DFT results

Formula	Case	Functional	Result
gaseous Ru(allyl)(CO)2⁺	singlet, cation of: (allyl)dicarbonylruthenium	ωB97X-D3(BJ)	Hirshfeld charge on the Ru atom 0.53 e; Hirshfeld charge on the allyl ligand 0.25 e; least positive Hirshfeld charge on one carbonyl ligand 0.10 e; most positive Hirshfeld charge on one carbonyl ligand 0.12 e
gaseous RuCl2(CO)4	name: tetracarbonyldichlororuthenium	ωB97X-D3(BJ)	Hirshfeld charge on the Ru atom 0.32 e; Hirshfeld charge on each Cl atom -0.30 e; least positive Hirshfeld charge on one carbonyl ligand 0.04 e; most positive Hirshfeld charge on one carbonyl ligand 0.10 e